Computed values

Formula, Space group, Functional, Result
As1 Cd1 In1 S1, "R3m, No. 160", r2SCAN, enthalpy of formation -0.58 eV per atom
Cu1 O12 V5, "C2/m, No. 12", HSE06, calculated band gap 1.09 eV